Q: What does PBEsol+DMFT give for Ti2PtSe2Te4 (P-6m2) (keeping the PtMo2Se2Te4 lattice)?
A: The largest local d moment surviving at long times in the paramagnet is 0.092 Bohr magnetons, the maximum equal-time d-shell moment is 1.575 Bohr magnetons and the mass enhancement m*/m is 1.071.

Q: What does PBEsol+DMFT give for ordered FeIn0.2Al0.8 (P4/mmm)?
A: The largest local d moment surviving at long times in the paramagnet is 1.382 Bohr magnetons, the maximum equal-time d-shell moment is 2.062 Bohr magnetons and the mass enhancement m*/m is 2.423.

Q: What does PBEsol+DMFT give for Cr3Ta5 (P4/mmm) (keeping the Ta5Mo3 lattice)?
A: The largest local d moment surviving at long times in the paramagnet is 0.433 Bohr magnetons, the maximum equal-time d-shell moment is 1.960 Bohr magnetons and the mass enhancement m*/m is 1.250.

Q: What does PBEsol+DMFT give for TiVMn2S8 (P-1)?
A: The largest local d moment surviving at long times in the paramagnet is 2.929 Bohr magnetons and the maximum equal-time d-shell moment is 3.200 Bohr magnetons.